DFT results

optB88-vdW//rev-vdW-DF2 predicts that the reaction MoH2Cp2(g) + 2 NH3(g) → Mo(s) + 4 C2H4(g) + 2 HCN(g) (remark: this method missed its lab check, putting depositions too far uphill) has an electronic reaction energy of 3.68 eV, a reaction free energy with each gas at 1 bar (200 °C) of 0.87 eV, a reaction free energy with each gas at 1 bar (300 °C) of 0.32 eV and a reaction free energy with each gas at 1 bar (400 °C) of -0.22 eV.
optB88-vdW//rev-vdW-DF2 gives the overall reaction Ru(CO)5 (g) → Ru (s) + 5 CO (g) (remark: this method missed its lab check, putting depositions too far uphill) an electronic reaction energy of 3.33 eV, a reaction free energy with each gas at 1 bar (200 °C) of 0.40 eV, a reaction free energy with each gas at 1 bar (300 °C) of -0.15 eV and a reaction free energy with each gas at 1 bar (400 °C) of -0.70 eV.
r²SCAN+rVV10//rev-vdW-DF2 gives the reaction Rh(acac)(cod)(g) + 23/4 HCHO(g) → Rh(s) + 27/4 CH2CO(g) + CO(g) + 17/4 CH4(g) (acac: acetylacetonate, cod: 1,5-cyclooctadiene) (remark: this method missed its lab check, putting depositions too far uphill) an electronic reaction energy of 1.86 eV, a reaction free energy with each gas at 1 bar (200 °C) of -3.03 eV, a reaction free energy with each gas at 1 bar (300 °C) of -3.95 eV and a reaction free energy with each gas at 1 bar (400 °C) of -4.85 eV.